At the MACE-MPA-0+D3(BJ) (machine-learned potential) level, ordered ZnS0.2Se0.8 [R3m, #160] ((11-20) in-plane biaxial strain of -1.2%) shows a ΔE vs. the undeformed cell of 2.429 meV/atom and a half-trace of the in-plane stress tensor (compression negative) of -1.469 GPa.
According to r2SCAN+SOC, Nb2Au [P4/nmm] has a DOS near EF (about ±0.2 eV) of 0.789 states/eV per atom.
At the r2SCAN+D3(BJ)-ATM level, ordered Cd0.125Mg0.875S0.625Se0.375 [P3m1, #156] shows an average high-frequency dielectric constant of 4.131, a long-wavelength refractive index n∞ averaged over polarisation directions of 2.032 and a ne − no of -0.001.
According to PET-OMAD-S+D3(BJ) (machine-learned potential), In2AlP2As [I-4m2, #119] ((001) in-plane biaxial strain of +0.8%) has an atomic volume of 23.9 Å3/atom.